Calculated properties

* monoclinic HfO2, Y(Hf)–W(Hf), charge 0, spin 1/2, about C1 symmetry, nucleus: Hf with 7 O at 2.04 to 2.23 Å, 3.4 Å from the atom with the most spin: r²SCAN on HSE06 geometries (remark: hardly checked against measurements for such a metal; the isotropic part lacks core polarization) A_iso(¹⁷⁷Hf) 27.5 MHz, ¹⁷⁷Hf dipolar HFC A_dip (A∥ = A_iso + 2A_dip) 0.86 MHz